{"formula": "Pd6SnSb2", "sg": "P-62m, #189", "xc": "r2SCAN", "remark": "metallic, and in good metals electrons carry most of the heat", "bulk modulus divided by modulus of rigidity": 3.84, "P-wave velocity VP [km/s]": 4.20, "S-wave velocity VS [km/s]": 1.85, "average elastic wave velocity vm [km/s]": 2.08, "ΘD [K]": 240, "minimal lattice thermal conductivity (k_min) [W m⁻¹ K⁻¹]": 0.66}
{"formula": "ZrCoAl", "sg": "Pnma, #62", "xc": "r2SCAN", "remark": "metallic, and in good metals electrons carry most of the heat", "bulk modulus divided by modulus of rigidity": 3.67, "P-wave velocity VP [km/s]": 5.67, "S-wave velocity VS [km/s]": 2.54, "average elastic wave velocity vm [km/s]": 2.86, "ΘD [K]": 341, "minimal lattice thermal conductivity (k_min) [W m⁻¹ K⁻¹]": 0.96}